{"formula": "(010)-oriented Hg3SeTe2 surface", "sg": "Imm2, No. 44", "case": "20.3 Å thick film", "xc": "hybrid DFT (HSE06)", "calculated bandgap [eV]": 0.5}
{"formula": "FePd2O6 (iron palladium oxide)", "sg": "P-31m, No. 162", "case": "nanosheet, 2-layer-thick film", "xc": "DFT (r2SCAN)", "calculated bandgap [eV]": 0.0}
{"formula": "Hf5Te4 (hafnium telluride)", "sg": "I4/m, No. 87", "case": "(110) facet, 15.0 Å thick film", "xc": "DFT (r2SCAN)", "calculated bandgap [eV]": 0.0}
{"formula": "(0001)-oriented intermetallic MnPt3 surface", "sg": "P63/mmc, No. 194", "case": "9.0 Å thick film", "xc": "HSEsol", "calculated bandgap [eV]": 0.0}
{"formula": "intermetallic CuAuLi8", "sg": "I41/a, No. 88", "xc": "hybrid DFT (HSE06)", "calculated bandgap [eV]": 0.0}
{"formula": "(010)-oriented PtSeTe surface", "sg": "C2/m, No. 12", "case": "4.0 Å thick film", "xc": "hybrid DFT (HSE06)", "calculated bandgap [eV]": 0.0}
{"formula": "(001)-oriented intermetallic VFe2Pd6 surface", "sg": "Fmmm, No. 69", "case": "11.5 Å thick film", "xc": "PBEsol+DMFT", "calculated bandgap [eV]": 0.0}
{"formula": "In2F3 (indium fluoride)", "sg": "C2/m, No. 12", "case": "(010) facet, 4.3 Å thick film", "xc": "AM05", "calculated bandgap [eV]": 2.2}
{"formula": "CsZnI3 (cesium zinc iodide)", "sg": "C2/m, No. 12", "case": "(110) facet, 8.2 Å thick film", "xc": "HSEsol", "calculated bandgap [eV]": 4.4}
{"formula": "Ti2CoNi2Si4 (titanium cobalt nickel silicide)", "sg": "P3m1, No. 156", "case": "(11-20) facet, 5.8 Å thick film", "xc": "hybrid DFT (HSE06)", "calculated bandgap [eV]": 0.0}
{"formula": "(101)-oriented intermetallic Ta5Nb4Ru surface", "sg": "P4/mmm, No. 123", "case": "9.5 Å thick film", "xc": "DFT (PBEsol)", "calculated bandgap [eV]": 0.0}
{"formula": "MgPb3S4 (magnesium lead sulfide)", "sg": "R-3m, No. 166", "case": "(10-10) facet, 3.5 Å thick film", "xc": "DFT (r2SCAN)", "calculated bandgap [eV]": 0.5}
{"formula": "CaY5Ag3", "sg": "Amm2", "xc": "DFT (PBEsol)", "calculated bandgap [eV]": 0.0}
{"formula": "TaV5C6 (tantalum vanadium carbide)", "sg": "C2/m, No. 12", "xc": "HSEsol", "calculated bandgap [eV]": 0.0}
{"formula": "(110)-oriented intermetallic CaYAgAl surface", "sg": "F-43m, No. 216", "case": "12.8 Å thick film", "xc": "EV93", "calculated bandgap [eV]": 0.0}
{"formula": "YMn2B2 (yttrium manganese boride)", "sg": "I4/mmm, No. 139", "case": "(100) facet, 5.1 Å thick film", "xc": "hybrid DFT (HSE06)", "calculated bandgap [eV]": 0.0}